Calculations on Ba2In2O5 (C2/m, #12) with DFT-r2SCAN yield a single-crystal elastic constant C46 of 6.7 GPa. With DFT-r2SCAN, we obtain for FeRh2Ir2 (Immm, #71) a single-crystal elastic constant C44 of 176 GPa, a single-crystal elastic constant C55 of 117 GPa and a single-crystal elastic constant C66 of 198 GPa. With DFT-r2SCAN, we obtain for MnN (P-1) a single-crystal elastic constant C44 of 22.0 GPa, a single-crystal elastic constant C55 of 107 GPa, a single-crystal elastic constant C66 of 111 GPa, a single-crystal elastic constant C14 of -7.5 GPa, a single-crystal elastic constant C15 of -3.1 GPa and a single-crystal elastic constant C16 of 7.1 GPa. With DFT-r2SCAN, we obtain for Ca4PtGa3 (Pmm2, #25) a single-crystal elastic constant C44 of 25.3 GPa, a single-crystal elastic constant C55 of 25.4 GPa and a single-crystal elastic constant C66 of 32.6 GPa. With DFT-r2SCAN, we obtain for YSc2Ni4Si4 (Immm) a single-crystal elastic constant C11 of 253 GPa, a single-crystal elastic constant C12 of 85.1 GPa, a single-crystal elastic constant C13 of 91.7 GPa, a single-crystal elastic constant C22 of 306 GPa, a single-crystal elastic constant C23 of 54.9 GPa and a single-crystal elastic constant C33 of 284 GPa. Calculations on Ba5In5O12 (P-1, #2) with DFT-r2SCAN yield a single-crystal elastic constant C45 of -1.4 GPa, a single-crystal elastic constant C46 of -0.5 GPa and a single-crystal elastic constant C56 of 9.9 GPa. With DFT-r2SCAN, we obtain for alpha-Bi2B8O15 a single-crystal elastic constant C46 of -6.1 GPa. Calculations on Hf7P4 (C2/m, #12) with DFT-r2SCAN yield a single-crystal elastic constant C11 of 202 GPa, a single-crystal elastic constant C12 of 111 GPa, a single-crystal elastic constant C13 of 135 GPa, a single-crystal elastic constant C22 of 256 GPa, a single-crystal elastic constant C23 of 120 GPa and a single-crystal elastic constant C33 of 221 GPa. Calculations on Ti4PdCu (P4/mmm, #123) with DFT-r2SCAN yield a single-crystal elastic constant C11 of 238 GPa, a single-crystal elastic constant C12 of 66.2 GPa, a single-crystal elastic constant C13 of 125 GPa, a single-crystal elastic constant C33 of 178 GPa, a single-crystal elastic constant C44 of 84.7 GPa and a single-crystal elastic constant C66 of 42.4 GPa. Calculations on V2Pd6Cu (Fmmm, #69) with DFT-r2SCAN yield a single-crystal elastic constant C11 of 226 GPa, a single-crystal elastic constant C12 of 154 GPa, a single-crystal elastic constant C13 of 148 GPa, a single-crystal elastic constant C22 of 233 GPa, a single-crystal elastic constant C23 of 147 GPa and a single-crystal elastic constant C33 of 239 GPa. Calculations on Ca2ZnGe (P21/m, #11) with DFT-r2SCAN yield a single-crystal elastic constant C46 of -1.1 GPa. With DFT-r2SCAN, we obtain for BaTiNb2O8 (C2/m, #12) a single-crystal elastic constant C44 of 35.3 GPa, a single-crystal elastic constant C55 of 26.3 GPa, a single-crystal elastic constant C66 of 28.2 GPa, a single-crystal elastic constant C15 of -21.3 GPa, a single-crystal elastic constant C25 of -7.1 GPa and a single-crystal elastic constant C35 of -7.6 GPa.